DFT results

crystal	space group	functional	result
zinc orthostannate	No. 65	hybrid DFT (HSE06)	calculated bandgap 2.49 eV
Ta6W5Rh	No. 71	DFT (r2SCAN)	reflectance at 450 nm 52 %; reflectance at 550 nm 57 %; reflectance at 633 nm 61 %; reflectance at 650 nm 61 %
C12H16ClN3O2S	No. 2	r²SCAN+rVV10 shifted to the HSE06 gap	threshold energy for direct absorption of 1 per micrometer 4.31 eV; calculated blueshift of the absorption onset from the bandgap 0.10 eV; threshold energy for direct absorption of 10 per micrometer 4.41 eV; direct absorption coefficient at 589 nm 0.00 per μm; photovoltaic efficiency limit of a 0.5 μm film from direct optical transitions 0.0 %
EuLuAgTe3	No. 63	r²SCAN+rVV10	closest Ag–Te contact distance 2.75 Å; closest Lu–Te contact distance 3.05 Å; closest Eu–Te contact distance 3.28 Å